Calculated properties

## TiSi2(001) (Strukturbericht C54, clean surface), surface Ti atom (bonded to 8 Si, and to N and Zr of the adsorbate; 0.2 Å above the adsorbate-free surface's top heavy atom) beside reacted ZrCp(NMe2)3 (split into C9H17N2Zr (on Si and Ti) and C2H6N (on Ti)), θ = 0.64 nm⁻²
r2SCAN+rVV10 results
remark: the thin slab distorts; the surface is metastable, as it has a lower form; other products may be lower
shortest bond length Ti-Si: 2.69 Å
longest bond length Ti-Si: 2.96 Å
bond length Ti-N (to the adsorbate): 2.01 Å
bond length Ti-Zr (to the adsorbate): 3.52 Å